We ran GGA-PBE on Mg3ZnO4 [R-3m] and found that its cell parameter a is 3.022 Å, its cell parameter along the c axis is 29.55 Å, its calculated density is 4.313 g/cm^3, its average nearest-neighbor distance is 2.127 Å and its shortest interatomic contact is 2.114 Å.
When the hafnium zirconate(001) surface [P2$_{1}$] (10.4 Å thick film) is calculated with GGA-PBEsol, the VBM depth below vacuum is 4.56 eV.
When neutral antisite molybdenum on the silicon sublattice (site 2 of 3) in MoSi$_{3}$C$_{4}$ [P3m1] (32-atom supercell) is calculated with GGA-PBE, the mean radial displacement of the defect's first coordination shell (positive outward) is 0.085 Å and the maximum host-atom displacement is 0.098 Å.
When the α-PbO2-type germanium oxide(001) surface [Pbcn] (4.8 Å thick film) is calculated with rigid-ion Morse (force field), the E$_{surf}$ is 1.79 J/m².
We ran r²SCAN on the neutral chlorine vacancy in cubic strontium dichloride (24-atom supercell) and found that its total spin magnetic moment of the cell is 1 μB and its largest on-site spin moment is 0.026 μB.
When zinc replacing silver (site 2 of 3) in NaAgCl$_{2}$ [P3m1] (1 of 9 replaced) is calculated with PET-OMat-S (machine-learned potential), the energy of substitution is 0.18 eV.
When the Cd$_{2}$ZnSTe$_{2}$(11$\bar{2}$0) surface [P3m1] (8.6 Å thick film) is calculated with HSE06@PBE, the calculated bandgap energy is 2.26 eV.
We ran GGA-PBEsol on Li$_{2}$ScBiS$_{4}$ [C2/m] and found that its hole conductivity effective mass (directional harmonic mean) is 0.655 m_0, its arithmetic mean of the Voigt and Reuss shear moduli is 31.02 GPa and its Young's modulus (Voigt–Reuss–Hill average) is 77.25 GPa.
When FePtNi [P1] is calculated with GGA-PBEsol, the N(E) within ~0.4 eV of E$_{F}$ is 1.010 states/eV per atom, the spin polarisation near the Fermi level is -49.79 % and the largest on-site spin moment is 2.902 μB.
When the Sr$_{2}$ZrTiO$_{6}$(100) surface [I4/m] (5.6 Å thick film) is calculated with rigid-ion Morse (force field), the E$_{surf}$ is 1.52 J/m².
We ran GGA-PBE on Ge substituting for N (site 1 of 4) in YGa3N4 [P3m1] (25% Ge) and found that its calculated E$_{LUMO}$ − E$_{HOMO}$ is 0.000 eV.
When ScYO$_{3}$ [R3c] is calculated with DFT-LDA, the calculated density is 4.900 g/cm^3, the average nearest-neighbor distance is 2.076 Å, the cell parameter a is 5.500 Å, the cell parameter along the c axis is 14.12 Å and the average distance between Y and its 6 nearest neighbours is 2.267 Å. In experiments on ScYO3 (perovskite, Pnma), the density is 4.931 g/cm³ (from unit-cell volume).
When Si4Ge3Sn [P3m1] is calculated with GGA-PBE, the cell parameter a is 4.035 Å, the cell parameter along the c axis is 13.29 Å, the calculated density is 3.979 g/cm^3, the average nearest-neighbor distance is 2.436 Å and the average distance between Ge and its 4 nearest neighbours is 2.481 Å.
We ran DFT-LDA on the (0001) surface of alpha-quartz SiO2 [P3121] (10.9 Å film) and found that its electron affinity is 4.96 eV. In experiments on SiO2 (amorphous), the electron affinity is 0.9 eV (300 K, approximate).
When Cs$_{4}$NaLiGa$_{2}$Cl$_{12}$ [R3m] is calculated with MACE-MPA-0 (machine-learned potential), the highest phonon frequency at q = 0 for the cell used in the calculation is 286.7 1/cm and the energy of mixing ΔE$_{mix}$ (reference states: Cs$_{2}$LiGaCl$_{6}$ and Cs$_{2}$NaGaCl$_{6}$, both in space group R$\bar{3}$m) is 0.085 meV/atom.
We ran HSE on neutral antisite sulfur on the selenium sublattice in a sheet of Sn$_{2}$SeS$_{3}$ (36-atom supercell) and found that its electron affinity is 5.10 eV.
We ran GGA-PBE on a neutral V vacancy in Nb2VCN2 [I4/mmm] (30-atom cell, from the pure elements) and found that its E$_{f}$ is 1.58 eV.
When the zinc germanium dinitride(11$\bar{2}$0) surface [R3m] (6.4 Å thick film) is calculated with DFT-LDA, the electron affinity is 5.14 eV.
When monoclinic Ge₃SSeTe(010) [Cm] (6.0 Å thick film) is calculated with GGA-PBE, the calculated smallest direct gap is 0.851 eV.
We ran GGA-PBE on the CoCuSi$_{4}$(11$\bar{2}$0) surface [R$\bar{3}$m] (5.8 Å thick film) (remark: doubtful) and found that its N(E) within ~0.2 eV of E$_{F}$ is 0.512 states/eV per atom.
We ran r²SCAN on tin replacing indium in Y$_{3}$InN$_{4}$ [I4/mmm] (1 of 4 replaced) and found that its energy of substitution is 0.95 eV.
We ran B3LYP on SnGeO2 [P4/nmm] and found that its calculated max. energy gap near E$_{F}$ is 2.370 eV and its calculated E$_{LUMO}$ − E$_{HOMO}$ is 2.370 eV.
We ran PET-OMat-S (machine-learned potential) on the In$_{2}$PSb(11$\bar{2}$0) surface [R3m] (6.6 Å thick film) and found that its E$_{surf}$ is 0.40 J/m².
We ran HSE on the wurtzite indium(III) nitride(10$\bar{1}$0) surface [P6$_{3}$mc] (9.3 Å thick film) and found that its calculated bandgap energy is 0.97 eV. In the lab, bulk InN (wurtzite, P63mc) shows a band gap of 0.7 eV (298 K, approximate).